Simulation summary

compound, symmetry, case, functional, theoretical energy gap [eV]
FeNi4Al, "C2/m, monoclinic", "(100)-oriented surface, 3.8 Å film", HSE06, 0.00